| Compound | Symmetry | Functional | Remark | Orientationally averaged effective hole mass (harmonic average) [m_e] |
|---|---|---|---|---|
| NaCu2VSe4 | P-42m | HISS+SOC | doubtful | 0.615 |
| GaBP$_2$ | P3m1 | WC | - | 0.323 |